First-principles data

## potassium strontium vanadium oxide (KSrVO4) in #19
r²SCAN+rVV10 results
lattice thermal conductivity in its best direction at 300 K by the Boltzmann equation in r2SCAN: 1.92 W/(m K)

## silver magnesium gallium sulfide (AgMg2GaS4) in #121
r2SCAN results
lattice thermal conductivity in its best direction at 300 K by the Boltzmann equation in r2SCAN: 3.68 W/(m K)

## In7AlAs8 in F-43m
r2SCAN results
lattice thermal conductivity in its best direction at 300 K by the Boltzmann equation in r2SCAN: 16.67 W/(m K)
rise in the lattice thermal conductivity in r2SCAN at 300 K with one isotope of each element: 0.2 %

## CaSeO4 in #60
r2SCAN results
lattice thermal conductivity in its best direction at 300 K by the Boltzmann equation in r2SCAN: 6.35 W/(m K)

## magnesium zinc selenide (MgZn2Se3) in #9
r²SCAN+rVV10 results
lattice thermal conductivity in its best direction at 300 K by the Boltzmann equation in r2SCAN: 12.27 W/(m K)

## Ca3SbBO3 in P63/mmc
r²SCAN+rVV10 results
lattice thermal conductivity in its best direction at 300 K by the Boltzmann equation in r2SCAN: 3.66 W/(m K)

## Cu2ZnSnS4 in Pc
r2SCAN results
lattice thermal conductivity in its best direction at 300 K by the Boltzmann equation in r2SCAN: 8.91 W/(m K)

## silver zinc aluminum telluride (AgZn2AlTe4) in #82, temperature: 300
r2SCAN results
lattice thermal conductivity in its best direction at 300 K by the Boltzmann equation in r2SCAN: 4.44 W/(m K)
mean lattice thermal conductivity with one isotope of each element at 300 K by the Boltzmann equation in r2SCAN: 4.37 W/(m K)
share of the heat-carrying phonons' scattering that is by four-phonon collisions at 300 K by the Boltzmann equation in r2SCAN: 20.3 %
free path beyond which half of the heat is carried at 300 K by the Boltzmann equation in r2SCAN: 173.7 nm
lattice thermal conductivity along a at 300 K by the Boltzmann equation in r2SCAN: 4.44 W/(m K)
lattice thermal conductivity along b at 300 K by the Boltzmann equation in r2SCAN: 4.44 W/(m K)

## huanzalaite (MgWO4)
r2SCAN results
lattice thermal conductivity in its best direction at 300 K by the Boltzmann equation in r2SCAN: 10.25 W/(m K)

## KMgSb in P4/nmm
r2SCAN results
lattice thermal conductivity in its best direction at 300 K by the Boltzmann equation in r2SCAN: 4.86 W/(m K)

## Na2MgGeO4 in #7
r2SCAN results
lattice thermal conductivity in its best direction at 300 K by the Boltzmann equation in r2SCAN: 9.03 W/(m K)

## InAl2N3 in Cmc21
r²SCAN+rVV10 results
lattice thermal conductivity in its best direction at 300 K by the Boltzmann equation in r2SCAN: 67.96 W/(m K)

## Ca2In2SeS4 in #164
r²SCAN+rVV10 results
lattice thermal conductivity in its best direction at 300 K by the Boltzmann equation in r2SCAN: 9.90 W/(m K)

## GeSi3 in #115
r2SCAN results
lattice thermal conductivity in its best direction at 300 K by the Boltzmann equation in r2SCAN: 92.34 W/(m K)

## NaSb3O4Br2 in #38
r²SCAN+rVV10 results
lattice thermal conductivity in its best direction at 300 K by the Boltzmann equation in r2SCAN: 3.59 W/(m K)

## manganese iridium oxide (MnIrO4) in #65, temperature: 300
r2SCAN results
remark: without scattering by electrons or spins; metallic, and in good metals electrons carry most of the heat; the lattice part leaves out scattering by electrons, so may be too high
lattice thermal conductivity in its best direction at 300 K by the Boltzmann equation in r2SCAN: 56.90 W/(m K)
mean lattice thermal conductivity with one isotope of each element at 300 K by the Boltzmann equation in r2SCAN: 39.16 W/(m K)
lattice thermal conductivity along a at 300 K by the Boltzmann equation in r2SCAN: 31.80 W/(m K)
lattice thermal conductivity along b at 300 K by the Boltzmann equation in r2SCAN: 27.94 W/(m K)
lattice thermal conductivity along c at 300 K by the Boltzmann equation in r2SCAN: 56.90 W/(m K)

## CsAl(SeO4)2 in #147
r2SCAN results
lattice thermal conductivity in its best direction at 300 K by the Boltzmann equation in r2SCAN: 2.71 W/(m K)

## rock-salt CaTe
r²SCAN+rVV10 results
lattice thermal conductivity in its best direction at 300 K by the Boltzmann equation in r2SCAN: 11.61 W/(m K)

## PtTeICl in #11
r²SCAN+rVV10 results
lattice thermal conductivity in its best direction at 300 K by the Boltzmann equation in r2SCAN: 3.70 W/(m K)

## CuIn3P2S2 in #115
r2SCAN results
lattice thermal conductivity in its best direction at 300 K by the Boltzmann equation in r2SCAN: 8.20 W/(m K)

## cubic In2Ge2O7
r2SCAN results
lattice thermal conductivity in its best direction at 300 K by the Boltzmann equation in r2SCAN: 2.54 W/(m K)

## magnesium mercury zinc oxide (MgHgZn2O4) in #121
r2SCAN results
lattice thermal conductivity in its best direction at 300 K by the Boltzmann equation in r2SCAN: 4.85 W/(m K)

## ZnGaAsS in R3m
r2SCAN results
lattice thermal conductivity in its best direction at 300 K by the Boltzmann equation in r2SCAN: 20.40 W/(m K)

## hexagonal La2O2S in P-3m1
r2SCAN results
lattice thermal conductivity in its best direction at 300 K by the Boltzmann equation in r2SCAN: 11.72 W/(m K)